Task: estimate the r²SCAN on HSE06 geometries result for an Ir-for-Si substitution in 4H-SiC (P6₃mc) (4H polytype, charge 0, spin 1/2, on the hexagonal site of Si, about Cs symmetry, nucleus: C with 3 Si at 1.86 to 1.90 Å and 1 Ir at 1.99 Å, 1.99 Å from the atom with the most spin, mean of 2 alike) (remark: in a test radical the isotropic part was over 25% off the all-electron value).
Answer: isotropic ¹³C hyperfine coupling a -0.98 MHz and axial ¹³C hyperfine coupling b (A∥ = a + 2b) 5.03 MHz

Task: estimate the DD-PBE0 on HSE06 geometries result for a defect pair of substitutional S and substitutional N in cubic diamond (C) (charge +2, spin 1/2, about C3v symmetry, nucleus: C with 4 C at 1.52 to 1.54 Å, 5.35 Å from the atom with the most spin, mean of 3 alike).
Answer: isotropic ¹³C hyperfine coupling a 7.67 MHz, axial ¹³C hyperfine coupling b (A∥ = a + 2b) 1.00 MHz and net spin on the atom (in its Voronoi cell) 0.007 electrons